Calculated properties

Compound & Symmetry & System & Functional & Remark & Result \\
\hline
ReS2Te2Ti & P3m1, trigonal & - & r²SCAN+D3(BJ) & - & frequency of the lowest Γ-point optical mode (negative values denote imaginary frequencies) 24.69 cm⁻¹ \\
L10 iron platinum & P4/mmm, tetragonal & constrained to the RuPt lattice & HSE06 & - & frequency of the lowest Γ-point optical mode (negative values denote imaginary frequencies) 156.7 cm⁻¹ \\
Zn2Si & Fm-3m & +2% biaxial strain in the (001) plane, other dimensions held & HSE12s & - & frequency of the lowest Γ-point optical mode (negative values denote imaginary frequencies) 126.5 cm⁻¹ \\
In2Al4P5As & P3m1 & - & GFN1-xTB (tight binding) & - & frequency of the lowest Γ-point optical mode (negative values denote imaginary frequencies) 26.10 cm⁻¹ \\
ordered ReSTe0.75Se0.25 & R3m, rhombohedral & under biaxial strain of +0.5% in the (0001) plane & r2SCAN & - & frequency of the lowest Γ-point optical mode (negative values denote imaginary frequencies) 93.18 cm⁻¹ \\
MnPt & R-3m, rhombohedral & - & PBEsol & not the ground state; doubtful & frequency of the lowest Γ-point optical mode (negative values denote imaginary frequencies) 58.27 cm⁻¹ \\
ordered BaAl2Si1.5Sn0.5 & P-4m2, tetragonal & - & SG4 & - & frequency of the lowest Γ-point optical mode (negative values denote imaginary frequencies) 60.93 cm⁻¹ \\
Bi2PdPt2 & R-3m, rhombohedral & - & HISS & - & frequency of the lowest Γ-point optical mode (negative values denote imaginary frequencies) 74.75 cm⁻¹ \\
C5Ge2Sn & R3m, rhombohedral & - & SevenNet-l3i5 (machine-learned potential) & - & frequency of the lowest Γ-point optical mode (negative values denote imaginary frequencies) 78.06 cm⁻¹ \\
GeIn2Te4 & R-3m, rhombohedral & - & r²SCAN+rVV10 & - & frequency of the lowest Γ-point optical mode (negative values denote imaginary frequencies) -56.32 cm⁻¹ \\
AsILi6O5 & F-43m, cubic & - & vdW-DF2 & - & frequency of the lowest Γ-point optical mode (negative values denote imaginary frequencies) 105.5 cm⁻¹ \\
ordered Hg0.4Zn0.6S0.4Te0.6 & R3m, rhombohedral & under biaxial strain of +1% in the (10-10) plane & PET-OMat-S (machine-learned potential) & - & frequency of the lowest Γ-point optical mode (negative values denote imaginary frequencies) 19.95 cm⁻¹ \\
AuCdCuGeTe4 & I-4, tetragonal & - & r2SCAN & - & frequency of the lowest Γ-point optical mode (negative values denote imaginary frequencies) 26.48 cm⁻¹ \\
Ca2SbBr & P4/mmm & - & MACE-MPA-0 (machine-learned potential) & - & frequency of the lowest Γ-point optical mode (negative values denote imaginary frequencies) 57.97 cm⁻¹ \\
AlCu & P4/mmm, tetragonal & - & rVV10+SOC & - & frequency of the lowest Γ-point optical mode (negative values denote imaginary frequencies) 230.5 cm⁻¹ \\
Al4Te3SeAt4 & P1 & at 0.5 GPa & HSE06+D3 & - & frequency of the lowest Γ-point optical mode (negative values denote imaginary frequencies) 22.24 cm⁻¹ \\
As2Au3CsRb2 & R-3m, rhombohedral & - & r2SCAN & - & frequency of the lowest Γ-point optical mode (negative values denote imaginary frequencies) 41.96 cm⁻¹; average high-frequency dielectric constant 6.886; long-wavelength refractive index n_∞ averaged over polarisation directions 2.624 \\
elpasolite cesium silver bismuth chloride & - & under biaxial strain of -2.4% in the (001) plane, other dimensions fixed & r²SCAN+D3(BJ)-ATM & - & frequency of the lowest Γ-point optical mode (negative values denote imaginary frequencies) -32.20 cm⁻¹; average high-frequency dielectric constant 4.008; long-wavelength refractive index n_∞ averaged over polarisation directions 2.002; refractive index difference n_e − n_o -0.030 \\
ScHf4Ti & Amm2 & +2.4% biaxial strain in the (100) plane & PBEsol & - & frequency of the lowest Γ-point optical mode (negative values denote imaginary frequencies) 89.11 cm⁻¹ \\
Au2Cs3I & Immm, orthorhombic & uniaxial strain ∥ [001]: -1% & r2SCAN & - & frequency of the lowest Γ-point optical mode (negative values denote imaginary frequencies) 24.98 cm⁻¹ \\
scandium polonide (ScPo) & P63/mmc, hexagonal & - & r2SCAN & - & frequency of the lowest Γ-point optical mode (negative values denote imaginary frequencies) 88.53 cm⁻¹ \\
open-framework Si (Si24) & Cmcm & +3.38% shear strain between [010] and [001] & PBEsol & - & frequency of the lowest Γ-point optical mode (negative values denote imaginary frequencies) 54.75 cm⁻¹ \\
Al2MgNiZn2Zr3 & Amm2, orthorhombic & - & PBEsol & - & frequency of the lowest Γ-point optical mode (negative values denote imaginary frequencies) 125.9 cm⁻¹ \\
MgPt2Sc2 & Immm, orthorhombic & - & PBEsol & - & frequency of the lowest Γ-point optical mode (negative values denote imaginary frequencies) 96.50 cm⁻¹; EPC constant λ 0.469; electron mean free path at 300 K 4.177 nm \\